| Compound | Space group | Theory | Result |
|---|---|---|---|
| La₄Cu₃O₄Se₄ | I4̄2m, #121 | r2SCAN | plasma frequency 1.56 eV; rms Fermi velocity 2.27 ×10⁵ m/s; resistivity times mean free path 47.1 ×10⁻¹⁶ Ω m²; lowest plasma frequency 0.83 eV; highest plasma frequency 1.82 eV; resistivity times mean free path along best axis 34.4 ×10⁻¹⁶ Ω m² |
| ErRh₂Si₂ | I4/mmm, #139 | r2SCAN | unscreened plasma energy of free electrons 4.41 eV; least unscreened plasma energy over polarisations 3.81 eV; lowest plasmon 17.04 eV; plasmonic quality −ε1/ε2 at 633 nm 0.16; sunlight absorbed by an opaque piece 42 %; daylight through a 10 nm film 28 % |